Simulation summary

At the SevenNet-l3i5 (machine-learned potential) level, a 2D form of Mo₄Se₄Te₃S shows an energy of mixing from MoSeTe and MoSeS as such sheets of -3.512 meV/atom.